crystal, symmetry, method, result
Mg3Au4, "R-3, #148", r2SCAN meta-GGA, interband ε2 (3 eV) 3.9; interband ε2 (5 eV) 3.7
CaCo3Ga2, "P6/mmm, #191", r2SCAN meta-GGA, interband ε2 (3 eV) 12; interband ε2 (5 eV) 7.2
Sc8CP3Se3, "R-3m, #166", r2SCAN meta-GGA, interband ε2 (0.5 eV) 22; interband ε2 (0.75 eV) 5.9; interband ε2 (1 eV) 6.4; interband ε2 (1.25 eV) 6.5; interband ε2 (1.5 eV) 6.0; interband ε2 (2 eV) 4.9
LaFeAl3, "Pm-3m, #221", r2SCAN meta-GGA, interband ε2 (0.5 eV) 20; interband ε2 (0.75 eV) 29; interband ε2 (1 eV) 19; interband ε2 (1.25 eV) 17; interband ε2 (1.5 eV) 23; interband ε2 (2 eV) 17
BaZnPb, "P63/mmc, #194", r2SCAN meta-GGA, interband ε2 (3 eV) 12; interband ε2 (5 eV) 7.1
TiIn2, "Cmmm, #65", r2SCAN meta-GGA, interband ε2 (3 eV) 18; interband ε2 (5 eV) 11
La5Se7, "C2/m, #12", r2SCAN+rVV10, interband ε2 (0.5 eV) 3.8; interband ε2 (0.75 eV) 4.6; interband ε2 (1 eV) 3.4; interband ε2 (1.25 eV) 1.1; interband ε2 (1.5 eV) 0.57; interband ε2 (2 eV) 0.71
Ca2ZnAl, "P4/mmm, #123", r2SCAN meta-GGA, interband ε2 (3 eV) 7.7; interband ε2 (5 eV) 4.4
La2Au4Zn3Sn, "P-4m2, #115", r2SCAN meta-GGA, interband ε2 (3 eV) 9.2; interband ε2 (5 eV) 7.6
IrIn2Sn, Cmcm, r2SCAN meta-GGA, interband ε2 (3 eV) 19; interband ε2 (5 eV) 9.5
ZrAu6Zn5, "Cmmm, #65", r2SCAN meta-GGA, interband ε2 (3 eV) 11; interband ε2 (5 eV) 5.5
Y5Ru4Zn, "P4/mmm, #123", r2SCAN meta-GGA, interband ε2 (3 eV) 10; interband ε2 (5 eV) 9.4